First-principles data

| crystal | symmetry | system | method | result | experiment |
|---|---|---|---|---|---|
| RhPd2Be2 | I4/mmm | - | r2SCAN meta-GGA | volume 11.7 Å³/atom | - |
| pseudo-orthorhombic CAS2 | - | - | r2SCAN meta-GGA | magnetic moment 0.00 μB/atom | - |
| LiTaNi2Sb2 | I-42d | gap: HSE06, wavelength: 589, thickness: 500 | r2SCAN meta-GGA | calculated Kane energy of the transition across the least direct gap 0.00 eV | - |
| CoNiAl2 | P4/mmm | - | r2SCAN meta-GGA | bulk modulus 178 GPa | - |
| Ba2CrMoO6 | P63mc | - | r2SCAN meta-GGA | formation energy -2.72 eV/atom | - |
| CaBe(CO3)F2 | Pm | ISPIN = 1 | r2SCAN meta-GGA | density 2.68 g/cm³; cohesive energy 5.83 eV/atom | - |
| Cs2Pt3S4 | P63/mmc | - | r2SCAN+rVV10 | density 6.50 g/cm³; energy above competing phases 13 meV/atom; cohesive energy 4.45 eV/atom | - |
| Zr2CO2 | P-3m1 | - | diffusion Monte Carlo on cohesion (with LDA's fixed nodes) | cohesive energy by diffusion Monte Carlo 7.62 eV per atom | - |
| LuBiSe3 | P21/m | - | r2SCAN+rVV10 | density 7.13 g/cm³; energy above competing phases 20 meV/atom; cohesive energy 4.28 eV/atom | - |
| NaPd2AlO6 | P-31m | - | r2SCAN+rVV10 | density 4.63 g/cm³; energy above competing phases 18 meV/atom; cohesive energy 4.53 eV/atom | - |
| TaReCo | Imma | - | GGA-PBE | magnetic moment 0.00 μB/atom | - |
| ReP2H8I6 | Fm-3m | - | r2SCAN+rVV10 | density 4.41 g/cm³; energy above competing phases 13 meV/atom; cohesive energy 2.60 eV/atom | - |
| Gd2Mg15 | R-3m | - | GGA-PBE | volume 24.2 Å³/atom | - |
| Sr2CoRuO6 | P1 | - | r2SCAN meta-GGA | magnetic moment 0.00 μB/atom | - |
| ZrS2 | Pnma | - | r2SCAN meta-GGA | magnetic moment 0.00 μB/atom | - |
| CaPtPb | P4/nmm | - | r2SCAN meta-GGA | volume 25.5 Å³/atom | - |
| Li3V2O5 | P-1 | - | r2SCAN+U | calculated least direct gap 0.84 eV | - |
| Fe2F7 | Imma | element: Li | r2SCAN+U | mean voltage of filling it with Li 6.09 V; capacity on filling it with Li 54 mAh/g | - |
| zinc-blende magnesium monosulfide | - | - | r2SCANh | formation energy -1.68 eV/atom | MgS (rock salt, Fm-3m): formation enthalpy = -346 kJ/mol |
| NaLiSr2As2 | Ibam | - | r2SCAN meta-GGA | volume 25.5 Å³/atom | - |
| Cr3F8 | Cmmm | - | r2SCAN+U | largest atomic moment 2.96 μB; magnetisation 0.00 T; lead of parallel spins over the best other order -36 meV per magnetic atom | - |
| LaRh2P2 | I4/mmm | - | r2SCAN meta-GGA | formation energy -1.18 eV/atom | - |
| SrZnV2O7 | P21/c | - | r2SCAN meta-GGA | formation energy -2.64 eV/atom | - |
| KCaGa2Sn2 | P63/mmc | - | r2SCAN meta-GGA | shear modulus 23 GPa; Young's modulus 57 GPa | - |